According to r²SCAN shifted to the HSE06 gap, CaPt(BO3)2 [R-3] has an optical absorption edge at 1 μm⁻¹ (direct transitions only) of 4.27 eV, a calculated blueshift of the absorption onset from the bandgap of 0.19 eV, an optical absorption edge at 10 μm⁻¹ (direct transitions only) of 4.54 eV, an α_direct at λ = 589 nm of 0.00 per μm and an ideal solar cell efficiency η (thickness L = 0.5 μm, direct absorption) of 0.0 %.